Calculations on a nanosheet of In2 Te3 with r2SCAN+SOC yield an electron work function of 5.54 eV.
Calculations on a sheet of C (+1% biaxial strain in its plane) with revTPSS yield an electron work function of 4.24 eV.
With r2SCAN meta-GGA, we obtain for a nanosheet of Te4 W1 Zr1 an electron work function of 5.19 eV.
Calculations on a nanosheet of Hf1 Mo1 Se2 Te2 with HSE06 hybrid DFT (remark: doubtful: this k-mesh is coarse for a metal) yield an electron work function of 5.11 eV.
Calculations on a nanosheet of S2 V1 (strained +2.4% along both in-plane axes) with GGA-PBEsol yield an electron work function of 5.56 eV.
Calculations on a nanosheet of S2 Ta1 with PW91 yield an electron work function of 5.15 eV.
With GGA-PBE, we obtain for a nanosheet of Mo1 Se4 Sn1 an electron work function of 5.14 eV.
Calculations on a nanosheet of Se1 Sn1 Te1 with GGA-PBE (remark: doubtful) yield an electron work function of 5.15 eV.